Simulation summary

Q: What does r²SCAN+rVV10 give for a surface Al atom (bonded to 6 Ni and 4 Al, and to Se of the adsorbate; level with the adsorbate-free surface's top heavy atom; one of 2 alike) beside reacted H2Se (split into Se (on Al and Ni) and 2 × H (on Ni)) on bare NiAl (110) substrate (θ = 1.08 nm⁻²) (remark: other products may be lower)?
A: The smallest bonded Al–Ni distance is 2.46 angstrom, the longest Al–Ni bond is 2.64 angstrom, the lower end of the Al–Al bond-length range is 2.87 angstrom, the longest Al–Al bond length is 2.96 angstrom and the Al–Se bond length to the adsorbate is 2.54 angstrom.